* tetragonal Ag2 Ge1 Mg1 Te4 [I-4]: HSE06 calculated electronic band gap 1.12 eV